Calculated properties

1. C₂H₆Hg in P2₁/c: DFT (LDA) (remark: doubtful) harmonic average of the effective mass of holes over crystal directions 2.086 m₀
2. orthorhombic BTO, under +5.4% shear between [001] and [010]: DFT-HSE06 (remark: doubtful) harmonic average of the effective mass of holes over crystal directions 1.198 m₀
3. beta-lithium orthotantalate in C2/c, -3% [100] uniaxial strain, lateral dimensions fixed: DFT-PBEsol (remark: doubtful) harmonic average of the effective mass of holes over crystal directions 1.770 m₀
4. Ge₄SeTe₃ in Pmc2₁: DFT (LDA) harmonic average of the effective mass of holes over crystal directions 0.110 m₀
5. Sc₄TeSe₅ in C2, [100] axis strained uniaxially by +2.4%: DFT-r2SCAN harmonic average of the effective mass of holes over crystal directions 0.387 m₀, strain energy per atom 3.250 meV per atom, uniaxial tensile stress (negative in compression) 1.754 GPa
6. Zn₃CdGa₂N₂O₄ in P1, [100] axis strained uniaxially by +0.75%: DFT-r2SCAN harmonic average of the effective mass of holes over crystal directions 0.498 m₀, strain energy per atom 0.442 meV per atom, uniaxial tensile stress (negative in compression) 1.595 GPa
7. InAlTeSe2 in Cm: rVV10 (remark: doubtful: the gap is so narrow that the bands may be inverted) harmonic average of the effective mass of holes over crystal directions 0.594 m₀
8. CH₄N₂Se in P-42₁m, +3% (001) biaxial strain, out-of-plane dimension fixed: r2SCAN+D4 (remark: doubtful) harmonic average of the effective mass of holes over crystal directions 2.419 m₀
9. CSe2 in P42/mnm, at 2 GPa: DFT-r2SCAN (remark: doubtful) harmonic average of the effective mass of holes over crystal directions 0.646 m₀
10. NaZrPO₅ in C2/c: DFT-PBEsol (remark: doubtful) harmonic average of the effective mass of holes over crystal directions 0.862 m₀
11. rubidium silver gold bromide Rb₈AgAuBr₆ in Immm, fixed Cs₈AgAuBr₆ cell: DFT-PBEsol harmonic average of the effective mass of holes over crystal directions 2.992 m₀
12. LT-TiPtGe, under +2.4% shear between [001] and [110]: DFT-PBEsol harmonic average of the effective mass of holes over crystal directions 0.653 m₀, strain energy per atom 2.653 meV per atom, tangential stress 2.047 GPa
13. C₅FeSe₅ in C2/c, +2% (100) biaxial strain, out-of-plane dimension fixed: r2SCAN+rVV10 harmonic average of the effective mass of holes over crystal directions 1.202 m₀
14. BaTa₂Sb₂O₁₁ in Cm: DFT-r2SCAN (remark: doubtful) harmonic average of the effective mass of holes over crystal directions 5.976 m₀
15. Cd4SSe2Te in P-4m2, +1% uniaxial strain along [001], other dimensions held: DFT-r2SCAN harmonic average of the effective mass of holes over crystal directions 0.252 m₀, strain energy per atom 0.313 meV per atom, uniaxial tensile stress (negative in compression) 0.596 GPa
16. C₁₂H₁₆CdN₂S₈ in C2/m, +0.8% (010) biaxial strain: DFT (LDA) (remark: doubtful) harmonic average of the effective mass of holes over crystal directions 2.909 m₀